First-principles data

Compound & System & Method & Remark & Result \\
\hline
F on O's site in amorphous Ga-Zn oxide (Ga:Zn = 1:1) & at an O site originally bonded to Ga at 1.79 Å, Zn at 1.90 Å, Zn at 1.95 Å & DD-PBE0 & a learned potential made the glass; not checked against measurements; one site in one model; includes a lasting rearrangement of the glass & (+1/-1) level's depth below the conduction band minimum 0.17 eV \\
atomic S on the Al/Ni-terminated NiAl(110) surface & 1.4 S atoms/nm², most stable site & rev-vdW-DF2 & - & largest shift in a host atom's position 0.22 angstrom; host deformation energy 0.21 eV \\
free-standing (111) slab of polar orthorhombic (Pca21) Hf0.5Zr0.5O2 with 5 cation layers & polar axis c, Hf and Zr in alternate planes, in-plane lattice relaxed, with areas as cut, bare & r2SCAN+rVV10 & not checked against measurements & polar displacement at the film center normalized to the bulk value (along the bulk polar direction) 78 %; absolute in-plane polar displacement of the cations with respect to the anions at mid-film 0.226 angstrom; polar displacement of cations relative to anions at the film center, toward the positive surface 0.064 angstrom \\
the gas-phase reaction TiCp(OMe)3 + H2O → Ti(OH)(OMe)3 + CpH & - & r2SCAN-D4//PBE0-D3(BJ) & not checked against measurements; the barrier from the reactants' complex may be much higher & apparent enthalpy barrier of the single step at 298 K, relative to infinitely separated reactants 57.7 kJ mol⁻¹ \\